Computed values

crystal; symmetry; functional; formation energy [eV/atom]
Mo2Cr3Fe; R-3m; DFT-r2SCAN; 0.3
Y3Ir2; P-3m1; DFT-r2SCAN; -0.8
LaAu5In; P4/nmm; DFT-r2SCAN; -0.6
YPd6Sn; P4/mmm; DFT-r2SCAN; -0.7
Cs2PbCl3F; Immm; r2SCAN+rVV10; -2.2
LiFeGe2O6; C2/c; r2SCAN+U; -1.9
Sr5O(AsO4)3; P63/m; DFT-r2SCAN; -2.5
YMg3Au4; P4/mmm; DFT-r2SCAN; -0.7
HfRuSi2; Immm; DFT-r2SCAN; -0.8
MnFe6Ge; P-6m2; DFT-r2SCAN; 0.1
C6H2ClLi2N9; P1; r2SCAN+rVV10; -0.3
Ta5Cu; Cmmm; DFT-r2SCAN; 0.1
HgFe2Cl8; C2/m; r2SCAN+U+rVV10; -0.9
Na3Pm2(BO3)3; Amm2; DFT-r2SCAN; -2.9
CsSiTe3; Cc; r2SCAN+rVV10; -0.6
Ag2CrBr6; P-1; r2SCAN+U+rVV10; -0.6
Y4PdC2; Cmcm; DFT-r2SCAN; -0.5
CsRe(PO4)2; P-3; DFT-r2SCAN; -2.2
Cs2KMnI6; P-3m1; r2SCAN+U+rVV10; -1.3
CrNi7; Fm-3m; DFT-r2SCAN; 0.0
K2ReBrCl6; P1; r2SCAN+rVV10; -1.3
SrEuCdO2Cl2; Cm; DFT-r2SCAN; -2.4
C8H5NO5; P21/c; r2SCAN+rVV10; -0.3
Tl2Ca4O6(CO3); Imm2; DFT-r2SCAN; -2.2
CrTe2; P63/mmc; r2SCAN+rVV10; -0.2
Ta10Nb3; P-1; DFT-r2SCAN; 0.0
K4ScNp3Se8; R-3m; r2SCAN+rVV10; -1.8
Sc4PtAu3; Pmm2; DFT-r2SCAN; -1.0
La3Pt2Ga4; C2/m; DFT-r2SCAN; -1.0
Ca3ZnP; Pnma; r2SCAN+rVV10; -0.7
Na6BrCl5; C2/m; DFT-r2SCAN; -2.0
Tl2U3NpO12; R-3m; r2SCAN+U; -2.8